DFT results

## trigonal BaLa2Se3 [P-3m1, #164]
MS0 results
ΔEf: -2.1 eV per atom

## monoclinic PTaO4 [Cm, #8]
HSE results
cell volume per atom: 13 Å³ per atom